Formula	System	Method	Remark	Result
Al,F-codoped polar orthorhombic HfO2 (Pca2₁) with Al on 12.5% of cation sites and F on 6.25% of anion sites	0 GPa, one Hf28Al4O60F4 quasirandom supercell, spatially uniform +P to −P switching, cross-plane oxygen motion through Pbcm	LDA	the same calculation in r2SCAN+rVV10 missed its lab check; a more distorted form of the stress-free polar phase is lower; real films switch at far lower fields	ideal coercive field from the steepest point of the switching energy profile, forward 15.8 MV/cm; Ec,int from the path's maximum slope, backward direction 14.7 MV/cm
[Al(C3H2O4)(H2O)4]⁺(aq) = [Al(C3H2O4)(OH)(H2O)3](aq) + H⁺(aq)	ligand, in any protonation state: malonate	ωB97M-V/SMD//B3LYP-D4 with no outer waters and a literature proton hydration energy	this method missed its lab check; the method's mean absolute error on like measurements is 4.1 log units	ionisation constant pKa at 25 °C 0.9; ΔrG° at 25 °C 5.3 kJ mol⁻¹
amorphous In-Ga-Zn oxide (In:Ga:Zn = 1:2:1)	O atom (bonded to 1 In and 2 Ga at 1.83 to 2.29 Å), defect-free, quenched sample 3	r2SCAN with semicore states	such values missed their lab check; a learned potential made the glass	¹⁷O quadrupole coupling C_Q (eQV_zz/h) 5.05 MHz
α-quartz SiO2(0001) (9.7 geminal silanols per nm²) with adsorbed CH2F2	non-dissociative adsorption, θ = 0.70 nm⁻²	r2SCAN+rVV10	-	adsorbate charge state from Bader charge analysis (net charge, electron gain negative) -0.01 e; adsorption-induced change in vacuum level, ΔE_vac -0.35 eV